Simulation summary

Formula	Space group	System	Functional	Result
CaIr2SiGe	I4mm	+1% biaxial strain in the (100) plane	r²SCAN	mean density of states in a window of roughly ±0.2 eV centred on E_F 0.254 states/eV per atom; strain energy 2.729 meV atom⁻¹; average in-plane normal stress (+ tensile, − compressive) 2.490 GPa
La2YTl3Se6	C2/m	-	PBEsol	ΔE_f -1.38 eV atom⁻¹